Calculations on the reaction Cl* + Hf(NEtMe)4 → NEtMe* + HfCl(NEtMe)3 (Hf(NEtMe)4 = tetrakis(ethylmethylamido)hafnium) on (1̄11) facet of monoclinic HfO₂ bearing 2.3 terminal and 6.9 bridging chlorine atoms per square nanometer (1.31 nm² surface unit cell, gas-phase pressure of 10 Pa) with transition-state theory on rev-vdW-DF2//r²SCAN+rVV10 (remark: not checked against measurements; includes the strain of a crowded layer) yield an Arrhenius activation energy for desorption of the gaseous product at 250 °C of 0.61 eV and a log10 of the first-order rate constant for desorption of the gaseous product in s⁻¹ at 250 °C of 11.6.